* oxygen vacancy in amorphous Ga–Zn–O (Ga:Zn = 5:1): HSE06 hybrid DFT (remark: a learned potential made the glass; not checked against measurements) standard deviation over samples of the long-range migration barrier from the deepest site, charge +2 0.22 eV
* amorphous tin zinc oxide (Sn:Zn = 1:1 in atomic ratio) with interstitial hydrogen: HSE06 hybrid DFT (remark: a learned potential made the glass; the activation energy is too high, to judge by measurements on In-Ga-Zn oxides) standard deviation over samples of the long-range migration barrier from the deepest site, charge +1 0.12 eV
* amorphous gallium zinc oxide (Ga:Zn = 2:1 in atomic ratio) with interstitial hydrogen: DD-PBE0 (remark: a learned potential made the glass; the activation energy is too high, to judge by measurements) standard deviation over samples of the long-range migration barrier from the deepest site, charge +1 0.15 eV